DFT results

the first transition state in the aqueous cleavage of the Ge-Si bond of GeH(GeH3)(SiH3)-SiH3 (a cluster model of SiGe) by water, 3 further explicit waters, in pure water, direct path with no adduct; at this point: Ge-O forms and Ge-Si breaks by B3LYP-D4/C-PCM -> distance between the central Ge and the leaving Si 3.332 Å, abs(ν_imag) 169 cm-1, r(Ge–O, forming) 1.993 Å, angle between the forming bond and the leaving-group bond 153 degrees
hydrolytic cleavage of the silicon–carbon bond in Si(OH)3-CH(SiH3)2 (a molecular model for SiC or SiCO) by H3O⁺ in aqueous acid, 3 additional explicit water molecules, 1 M etchant, direct pathway without an adduct, not the lowest path found by r2SCAN-D4/SMD//B3LYP-D4 (remark: this method missed its lab check; probably too high, as the hydronium must stay beside the bond) -> Gibbs energy of activation at 25 °C taken as the largest increase from the reactants or any preceding minimum 161.4 kJ mol⁻¹
c-Si, Cr-Ge pair (Cr_i–Ge_Si), charge +1, spin 5/2, about C2v symmetry, nucleus: Si with 4 Si at 2.35 to 2.36 Å, 4.53 Å from the atom with the most spin, mean of 4 alike by r2SCAN on HSE06 geometries -> Voronoi spin population of the atom 0.008 electrons
amorphous-phase InGaZnO4, O atom (bonded to 1 In, 1 Ga and 1 Zn; 3.60 Å from the defect) at interstitial H (charge -1; as a hydroxyl; nearest metals Zn at 2.3 Å, Ga at 2.5 Å, Zn at 2.8 Å, Ga at 2.9 Å and Ga at 3.2 Å) by r²SCAN (remark: such values missed their lab check; a learned potential made the glass; it may ionize in a larger cell; metals trap two of the electrons, and in HSE06 such forms are almost never as stable as charge +1; includes a lasting rearrangement of the glass) -> C_Q(¹⁷O) -3.30 MHz, asymmetry parameter η of the electric field gradient tensor 0.72
monoclinic HfO2 in P21/c, C on O's site next to interstitial H, on the O site with 3 Hf neighbours at a mean 2.08 Å, net spin 0 μB at charge +1 and 1 μB at charge 0 by DD-r2SCAN (remark: it has rearranged away from the named sites; a lower electronic state was found; one charge is never the lowest (negative U); the carrier changes its orbital on the way; one vibration describes it poorly; from an extrapolated curve; such barriers missed their lab check, and real ones can be far lower) -> classical barrier for electron capture at charge state +1 (configuration-coordinate diagram) 0.06 eV, Marcus electron-capture barrier, q = +1 0.00 eV
F on O's site in amorphous In-Ga-Zn oxide (In:Ga:Zn = 2:1:2), at an O site originally bonded to Ga at 1.82 Å, In at 2.17 Å, In at 2.27 Å, In at 2.31 Å, Fermi level at the conduction band minimum, against ½F2 and ½O2 by r²SCAN (remark: a learned potential made the glass; not checked against measurements; one site in one model) -> charged-state formation energy (q = +1) -0.77 eV
gas-phase dissociative electron attachment e⁻ + AuMe(CNMe) → Au(CNMe) + CH3⁻, CNMe: methyl isocyanide by CCSD(T)//ωB97X-D3(BJ) (remark: not checked against measurements) -> thermochemical threshold at 0 K 3.42 eV
aqueous-phase complexation reaction TaO(OH)3(H2O)2 + C4H4O4 ⇌ Ta(C4H2O4)(OH)3(H2O) + 2 H2O, ligand, in any protonation state: maleate by r2SCAN-D4/SMD//B3LYP-D4 with 12 explicit outer waters (remark: not checked against measurements, and ωB97M-V/SMD's mean absolute error on binding constants is 1.8 log units) -> log_10 K (25 °C) 2.8
near-interface trivalent silicon (two N back bonds, one O back bond), Si2N2O on Si(001), 3.4 Å into the amorphous Si2N2O from interface 2, total charge 0, reaction: Si-H → bare Si + H on a nearby anion by RPBE (remark: one path at one site in one model; a route with other bond changes is lower; not checked against measurements) -> forward activation energy 2.57 eV, E_a,rev 0.36 eV
InP (F-43m) with Ge on 6.25% of the P sites (1.2×10²¹ cm⁻³), periodic array of neutral dopants, at the undoped r2SCAN+rVV10 lattice, no spin-orbit coupling by HSE06 on r2SCAN geometries (remark: not checked against measurements) -> VBM position above E_F in the charged, jellium-compensated undoped cell with the same hole count 0.289 eV
the reaction Ru(PhEt)(chd)* → Ru(chd)* + PhEt* on Ru(0001) precovered with 10.1 H per nm², 1.59 nm² cell, PhEt: ethylbenzene, chd: 1,3-cyclohexadiene by harmonic transition-state theory on optB88-vdW//rev-vdW-DF2 (remark: the same calculation in rev-vdW-DF2 missed its lab check on clean surfaces' barriers; the search may have missed a lower arrangement of the layer; the path may rise further; only an estimate, as no saddle converged; may be too fast, as any rise to the separated fragments isn't counted) -> log10 k_fwd (s⁻¹) at 200 °C -0.4, log10 k_fwd (s⁻¹) at 300 °C 1.8, log10 k_fwd (s⁻¹) at 400 °C 3.4
the aqueous cleavage of the Si-O bond of Si(OH)3-OCH3 (a cluster model of deposited SiO2) by OH⁻, 3 further explicit waters, etchant at 1 mol/L, associative path by LC-ωPBE-D3(BJ)/SMD//B3LYP-D4 (remark: this method missed its lab check; the change with temperature is unreliable) -> log10 k (Eyring, per bond, k in s⁻¹, 80 °C, 1 M etchant) 4.2
rhombohedral La2TeI2 in R-3m, No. 166, structure optimized with r2SCAN by HSE06 (remark: without dispersion, so weakly bound layers or chains may lie too far apart) -> Fermi velocity averaged over the Fermi surface 5.74 ×10⁵ m/s
aqueous cleavage of the Si-N bond of SiF3-N(SiH3)2 (a cluster model of silicon nitride) by NH2OH (by its O), explicit solvation by 3 further H2O, 1 mol dm⁻³ etchant, by an associative mechanism by ωB97M-V/SMD//B3LYP-D4 (remark: this method missed its lab check; ωB97M-V's Si-N barriers are far below those from measured etch rates) -> gas-phase electronic component of the free-energy barrier at 25 °C 44.8 kJ mol⁻¹, implicit solvation contribution to the free energy barrier at 25 °C 25.4 kJ mol⁻¹, zero-point vibrational energy (ZPVE) contribution to the Gibbs energy of activation at 25 °C -14.8 kJ mol⁻¹, finite-temperature enthalpy correction to the Gibbs free energy barrier (without ZPVE) at 25 °C -0.7 kJ mol⁻¹, −TΔS‡ at 25 °C 2.3 kJ mol⁻¹
the gas-phase reaction Si(NMe2)4 + NH3 → Si(NH2)(NMe2)3 + HNMe2 by transition-state theory on CCSD(T)//PBE0-D3(BJ) (remark: not checked against measurements; the barrier from the reactants' complex may be much higher) -> common logarithm of the pseudo-unimolecular rate constant in s⁻¹ at 200 °C with the co-reactant at 100 Pa -15.3, common logarithm of the pseudo-unimolecular rate constant in s⁻¹ at 300 °C with the co-reactant at 100 Pa -12.3, common logarithm of the pseudo-unimolecular rate constant in s⁻¹ at 400 °C with the co-reactant at 100 Pa -10.1
amorphous In-Ga-Zn-O (In:Ga:Zn = 10:1:1), O atom (bonded to 4 In at 2.13 to 2.25 Å), pristine structure from quench run 1 by r2SCAN with semicore states (remark: such values missed their lab check; a learned potential made the glass; the sign means little, as η is near 1) -> C_Q(¹⁷O) 2.61 MHz
the gas-phase reaction PbMe → Pb + Me by ωB97M-V//PBE0-D3(BJ) (remark: spin-orbit coupling is treated only roughly) -> bond dissociation enthalpy at 298 K 145.1 kJ mol⁻¹, free energy change ΔG for the reaction at 298 K, 1 bar 116 kJ mol⁻¹, free energy change ΔG for the reaction at 500 K, 1 bar 96 kJ mol⁻¹, free energy change ΔG for the reaction at 700 K, 1 bar 76 kJ mol⁻¹
clean Ru(0001) surface versus an a-SiO2 surface with 4.1 OH groups per nm², initial uptake of WF6 with no inhibitor, precursor supplied at 10 Pa by transition-state theory on rev-vdW-DF2//r2SCAN+rVV10 (no better than guessing on published processes) (remark: this method missed its lab check on sticking probabilities; first steps on ideal surfaces, not a film's selectivity; one patch of a glass that a learned potential made; the limits are for a further step that takes 1 s or no time; the slab has a lower form; this approach missed its lab check on selectivity; uptake on Ru(0001) may be too high) -> lower bound on log10(r_uptake on Ru(0001) / r_uptake on SiO2) at 250 °C -1.4, lower bound on log10(r_uptake on Ru(0001) / r_uptake on SiO2) at 400 °C -3.7, lower bound on log10(r_uptake on Ru(0001) / r_uptake on SiO2) at 550 °C -5.1, upper limit of log10(R_Ru(0001)/R_SiO2) for uptake at 250 °C 7.0, upper limit of log10(R_Ru(0001)/R_SiO2) for uptake at 400 °C 6.0, upper limit of log10(R_Ru(0001)/R_SiO2) for uptake at 550 °C 5.1
β-Si3N4(0001) slab terminated by 6.0 NH2 and 6.0 NH per square nanometer of surface, Al atom (bonded to 3 C, and to N of the surface) of intact adsorbed AlEt3, areal coverage of 0.67 per square nanometer by r2SCAN ΔSCF on r2SCAN+rVV10 geometries (remark: not checked against measurements) -> aluminum 2p3/2 binding energy minus that of aluminum bonded to 3 carbon atoms in gaseous AlEt3 -3.13 eV, initial-state part of the Al 2p3/2 shift (relative to Al bonded to 3 C in gaseous AlEt3) -1.99 eV, final-state (screening) part of the Al 2p3/2 shift (relative to Al bonded to 3 C in gaseous AlEt3) -1.14 eV
scandium-doped wurtzite GaN (33.3% of cation sites), (0001) film, -2% biaxial strain, Ga32Sc16N48 SQS cell, homogeneous polarization switching via the h-BN-like structure by PBEsol (remark: the same calculation in r2SCAN+rVV10 missed its lab check; real films switch at far lower fields) -> homogeneous-switching coercive field from the path's steepest slope, forward 31.7 MV/cm, backward-switching intrinsic E_c, from the steepest gradient of the energy–polarization path 31.8 MV/cm
reaction MoCp2Cl* + Al(CH3)3Cl* → Mo(CH3)Cp2Cl* + Al(CH3)2Cl* on Mo(110) by r2SCAN+rVV10//rev-vdW-DF2 (remark: the same calculation in rev-vdW-DF2 missed its lab check; a pose with a barely broken bond is lower; close to its periodic image, so may depend on the cell's size; the barrier may be far too high, as the path may not begin at the reactant's lowest pose; only an estimate, as no saddle converged) -> activation energy relative to the separately adsorbed reactants 2.20 eV
amorphous SiO2 surface with OH at an areal density of 4.1 nm⁻², N atom (in C4H12NSi; bonded to 2 C and Si; accepting an H bond from O) of the adsorbed product of the step O-H* + SiH2(NEt2)2 → O-SiH2(NEt2)* + HNEt2, areal coverage of 0.69 per square nanometer by r2SCAN ΔSCF on r2SCAN+rVV10 geometries (remark: its lab check passed, but had no case like this; one small patch, and a learned potential made the glass; the surface is metastable, as it has a lower form; the product may have lower forms) -> N 1s core ionization energy (relative to the vacuum level of the surface with no adsorbate, calibrated using one experimental peak) 404.36 eV
reaction Ni(iPr-amd)* → Ni* + iPr-amd* on Ni/Si-terminated NiSi(111), iPr-amd: N,N'-diisopropylacetamidinate by RPBE//rev-vdW-DF2 (remark: this method puts whole depositions too far uphill) -> reaction energy relative to isolated adsorbed species, without coadsorbate interactions 0.33 eV
gas-phase reaction Zr(OiPr)4 + NH3 → Zr(NH2)(OiPr)3 + iPrOH by ωB97M-V//PBE0-D3(BJ) (remark: not checked against measurements; the saddle lies below the separated products; the barrier from the reactants' complex may be much higher) -> one-step barrier height in enthalpy at 298 K with respect to the free reactants 37.3 kJ mol⁻¹, single-step activation free energy from separated reactants at 298 K and 1 bar 92 kJ mol⁻¹, single-step activation free energy from separated reactants at 500 K and 1 bar 129 kJ mol⁻¹, single-step activation free energy from separated reactants at 700 K and 1 bar 165 kJ mol⁻¹